DFT results

Task: estimate the DFT-HSE06 result for a (11-20)-oriented surface of SrMgCu2Zn2 in P-3m1 (film thickness 6.4 Å) (remark: doubtful).
Answer: electronic DOS in a window of about ±0.2 eV centered on the Fermi energy 0.411 states/eV per atom

Task: estimate the DFT-PBEsol result for a substitutional Mn impurity at the Co site (Mn_Co) (next to 5 Co and 8 Fe) in Fe6Co4PdNi in P4mm (with 25% manganese).
Answer: electronic DOS in a window of about ±0.4 eV centered on the Fermi energy 1.058 states/eV per atom, spin polarization near the Fermi level -37.86 %, total magnetic moment per cell 22.31 μB and maximum spin magnetic moment on a single atom 2.853 μB

Q: What does DFT-r2SCAN give for the neutral Cs vacancy (V_Cs) in CsZnAs in P-6m2 (pure-element reservoirs, 36-atom supercell) (remark: doubtful)?
A: The energy of formation is 1.73 eV.

Task: estimate the DFT-PBEsol result for a thin (100)-oriented layer of MgPtIn (around 14 Å in thickness).
Answer: lattice parameter a 3.469 angstrom, length of lattice vector b 8.804 angstrom, average nearest-neighbor distance 2.729 angstrom and thickness t measured between outermost atomic centres 12.36 angstrom

Q: What does DFT-r2SCAN give for Ir2PdSi2 in P4/mbm?
A: The mean atomic volume is 13.7 Å³/atom.

Task: estimate the DFT-PBEsol result for substitutional Y (Y_Ir) in fcc Ir (1 out of 27).
Answer: electronic DOS in a window of about ±0.4 eV centered on the Fermi energy 0.926 states/eV per atom

Task: estimate the DFT-PBEsol result for V4AgS8 in I-4m2 (remark: without LO-TO splitting).
Answer: ω_max(Γ) 412 cm⁻¹

Task: estimate the PET-OMat-S (machine-learned potential) result for a substitutional In impurity at the Mg site (In_Mg) in ordered Mg0.5Zn0.5S in P-4m2 (1 out of 8).
Answer: energy of substitution 2.38 eV

Q: What does WC give for a substitutional P impurity at the N site (P_N) in Zr3SnN in Cmcm (1 out of 6)?
A: The electronic DOS in a window of about ±0.4 eV centered on the Fermi energy is 0.522 states/eV per atom.

Q: What does vdW-DF3-opt2 give for Mo3Ni2N in P4132?
A: The electronic DOS in a window of about ±0.4 eV centered on the Fermi energy is 0.637 states/eV per atom.

Q: What does DFT-HSE06 give for LiBaSr3Bi3O12 in R-3m?
A: The mass density is 6.950 g cm⁻³, the average nearest-neighbor distance is 2.220 angstrom, the lattice parameter a is 11.87 angstrom, the unit-cell edge length c is 7.202 angstrom, the average nearest-neighbor distance around Ba (CN = 12) is 2.986 angstrom and the average nearest-neighbor distance around Sr (CN = 12) is 2.950 angstrom.

Task: estimate the DFT (LDA) result for FeCoB2 in Pmc21.
Answer: electronic DOS in a window of about ±0.4 eV centered on the Fermi energy 0.725 states/eV per atom, spin polarization near the Fermi level -45.67 % and maximum spin magnetic moment on a single atom 0.981 μB